{"formula": "bare Ru(0001) surface", "case": "tetrakis(dimethylamido)hafnium adsorbed on a full inhibitor layer of (dimethylamino)trimethylsilane (bound by SiMe3(NMe2) → SiC5H14N* + ½ H2; 1.9 per nm²), lateral cell area 1.57 nm², under 10 Pa of gas", "xc": "transition-state theory on rev-vdW-DF2//r²SCAN+rVV10", "remark": "not checked against measurements; with estimated vibrations", "log10 θ_eq of the intact molecule at 250 °C, neglecting reactions": -10.5}
{"formula": "a-SiO2 with an OH site density of 4.1 sites/nm²", "case": "RuO4 adsorbed on a full inhibitor layer of trimethoxy(phenyl)silane (bound by SiPh(OMe)3 + H* → SiC8H11O2* + CH4O; 2.1 per nm²), lateral cell area 1.45 nm², under 10 Pa of gas", "xc": "transition-state theory on r²SCAN+rVV10", "remark": "not checked against measurements; one patch of a glass that a learned potential made; the slab has a lower form; with estimated vibrations", "log10 θ_eq of the intact molecule at 250 °C, neglecting reactions": -7.1}